SOGGA gives LaIr2In2 (I4/mmm, No. 139) a density of states N(E) averaged over approximately E_F ± 0.2 eV of 0.543 states/eV per atom.
DFT (PBEsol) gives Cd3Zn2STe4 (Cm, No. 8) a V/N of 29.5 A^3/atom.
DFT (PBEsol) gives cobalt titanate (CoTiO3) (Pnma, No. 62) (at the lattice parameters of MnTiO3) a calculated electronic band gap of 0.16 eV. Measurements on unstrained CoTiO3 (R-3) find a band gap of 2.28 eV.
PET-OMAD-S (machine-learned potential) gives Sn3Ge7C2 (Cm, No. 8) (remark: doubtful: it relaxed to a cell whose proportions differ from the given one's by over 8%) a formation energy of 0.42 eV atom⁻¹.
DFT (PBEsol) gives RuCo6Ni2 (Immm, No. 71) (remark: doubtful: two programs disagree under PBEsol) a magnetic moment per atom of 1.20 Bohr magnetons per atom.
SevenNet-0 (machine-learned potential) gives Mg6Te5Se (C2/m, No. 12) a formation energy of -0.88 eV atom⁻¹.
DFT (PBEsol) predicts that MgHg2ZnS4 (R3m, No. 160) has a hole effective mass (harmonic mean over directions) of 0.209 m_e, a Voigt–Reuss–Hill shear modulus of 18.46 GPa, a VRH-averaged elastic modulus E of 50.41 GPa, an elastic stiffness constant C11 of 91.08 GPa and an elastic stiffness constant C12 of 48.70 GPa.
DFT (PBEsol) predicts that BaFe2Ga5 (Immm, No. 71) has a density of states N(E) averaged over approximately E_F ± 0.2 eV of 0.780 states/eV per atom, a spin polarisation near the Fermi level of -35.36 % and a largest local magnetic moment (spin contribution) of 1.169 μ_B.
PBEsol+DMFT gives TiCoIrAl (P4_222, No. 93) (at the lattice parameters of TiCoNiAl) a largest persistent d-electron local moment in the paramagnet of 0.464 μ_B, a max. instantaneous d moment of 1.570 μ_B and an effective mass enhancement of 1.624.
DFT (PBEsol) gives Fe3Pt2Pd (P4/mmm, No. 123) (↑↑↓) an average distance from each atom to its closest neighbor of 2.652 angstrom.
CAM-B3LYP gives C5FeS5 (C2/c, No. 15) a calculated electronic band gap of 5.60 eV.
DFT (PBEsol) gives CrPd8 (I4/mmm, No. 139) ((101)-layered antiferromagnetic order) a calculated density of 11.63 g/cm^3 and an average distance from each atom to its closest neighbor of 2.689 angstrom.
HSE06 hybrid DFT predicts that Y2ScInN (P4/mmm, No. 123) has a density of states N(E) averaged over approximately E_F ± 0.2 eV of 0.395 states/eV per atom.
HSE06 hybrid DFT gives YNiPb (P6_3/mmc, No. 194) a bulk elastic modulus of 86 GPa.
HSEsol gives C6H16ClIN2Zn (C2/c, No. 15) a calculated smallest valence-to-conduction band gap at the same k-point of 5.837 eV.
PET-OMAD-S (machine-learned potential) predicts that Ga5Al2As4Sb3 (R3m, No. 160) has a Voigt–Reuss–Hill shear modulus of 32.04 GPa, a VRH-averaged elastic modulus E of 80.78 GPa, an elastic stiffness constant C11 of 102.2 GPa, an elastic stiffness constant C12 of 34.13 GPa, an elastic stiffness constant C13 of 29.83 GPa and an elastic stiffness constant C33 of 114.5 GPa.
DFT (PBEsol) predicts that Sc4RhCu2In (R-3m, No. 166) has a formation energy of -0.50 eV atom⁻¹.
HLE17 predicts that Ag2HfSO6 (Fm-3m, No. 225) (P = 5 GPa) has a calculated electronic band gap of 2.84 eV.
HLE17 gives neon (Ne) (Fm-3m, No. 225) (remark: doubtful: the result may owe much to the strain of another method's geometry) a hole effective mass (harmonic mean over directions) of 7.566 m_e.
optB88-vdW gives HfZrI4Cl2 (C2) (-1% biaxial strain in the (001) plane) an elastic strain energy of 0.815 meV per atom and an average in-plane stress (tensile positive) of -0.434 GPa.
r2SCAN meta-GGA predicts that CdHgZn6Te8 (Cm, No. 8) ([010] axis strained uniaxially by -1.5%) has an electron effective mass m* of 0.10 m_e.
DFT (PBEsol) gives Ag2ZrWO6 (R3) a formation energy of -1.88 eV atom⁻¹.
HSE06 hybrid DFT gives BaCrS2 (P4/nmm, No. 129) (↑↓↑↓ spin order) a calculated electronic band gap of 1.76 eV.
vdW-DF gives RbCoBiCl6 (P312) (spins ferromagnetic) (remark: doubtful: it relaxed to a cell whose proportions differ from the given one's by over 8%) a V/N of 32.1 A^3/atom.
LDA (VWN) gives Cd4AgAl3 (P4/mmm, No. 123) a calculated electronic band gap of 0.00 eV.
TM predicts that Ni3Mg (I4/mmm, No. 139) (at the lattice parameters of Pd3Mg) (remark: doubtful: the average over energy may be far from the value at the Fermi level itself, and can even change the other way) has a density of states N(E) averaged over approximately E_F ± 0.2 eV of 1.176 states/eV per atom.
WC gives CdPbSeTe (P4/nmm, No. 129) (P = 4 GPa) a V/N of 26.6 A^3/atom.
HSE06 hybrid DFT predicts that Zr3PO (R-3, No. 148) has a calculated electronic band gap of 0.00 eV.
LAK predicts that In2B4P3Sb3 (P3m1, No. 156) has a density of states N(E) averaged over approximately E_F ± 0.4 eV of 0.162 states/eV per atom.
DFT (PBEsol) predicts that Ba4SnGe3O12 (P1, No. 1) (under biaxial strain of +1% in the (001) plane) has a V/N of 17.2 A^3/atom.
AM05 predicts that Ba2TlNbO6 (R-3, No. 148) has a V/N of 14.8 A^3/atom.
r2SCAN+rVV10 predicts that PtP2O2 (R-3m, No. 166) has a V/N of 15.5 A^3/atom.